LiNbMoO6 (space group Pc) | r2SCAN with independent particles and HSE06's gap, at 589 nm | birefringence at 589 nm, if that lies below the direct gap: 0.144 | refractive index at 589 nm, if that lies below the direct gap: 2.36
Ca3AsN (space group Imma) | r2SCAN+rVV10 | lowest optical vibration: 21 cm⁻¹ | highest vibration at Γ, with the longitudinal shift: 485 cm⁻¹ | total width of the hyperbolic ranges: 86 cm⁻¹
BaHfN$_{2}$ (space group P4/nmm, #129) | PBEsol, quasi-harmonic to first order | mean linear thermal expansion at 300 K by PBEsol: 7.7 10⁻⁶/K | mean linear thermal expansion from 300 to 1000 K by PBEsol: 8.5 10⁻⁶/K | mean Grüneisen parameter at 300 K by PBEsol: 1.30 | thermal pressure coefficient at 300 K by PBEsol: 2.52 MPa/K
Cu$_{2}$P (space group Fm$\bar{3}$m, #225) | r²SCAN | formation energy: -0.12 eV per atom